Mg in place of Ge or Si at the interface of Si0.5Ge0.5 on Si(001) (1.69×10¹⁴ per cm²) was studied in HSE (remark: the alloy is an ordered stand-in), where its segregation energy relative to bulk silicon equals -0.53 eV, its ΔE_seg (Si₀.₅Ge₀.₅ bulk → interface) equals 0.06 eV and its energy to move the dopant from the silicon interior to the Si₀.₅Ge₀.₅ interior equals -0.59 eV.
Within r²SCAN+rVV10, P21/c La2Si2O7(001) on Im-3m Fe(100) (remark: an idealized interface; this method failed its lab check) is found to have an inverse interfacial capacitance density including ionic relaxation of 1.0 m²/F and a ΔEOT in the static (relaxed-ion) limit of 0.3 angstrom.